Calculated properties

Within HSE03, Ba2MgAl7 (P-4m2) is found to have a volume of 24.2 Å³/atom.
Co2GeS4 (I-42m) was studied in r²SCAN, where its volume equals 20.2 Å³/atom.
Within r²SCAN, L21 MnCo2Al (+2.4% biaxial strain in the (111) plane) is found to have a volume of 11.8 Å³/atom.
Within MACE-MPA-0+D3(BJ) (machine-learned potential), SmYO2Br2 (#74) (-1% biaxial strain in the (001) plane) is found to have a volume of 20.5 Å³/atom.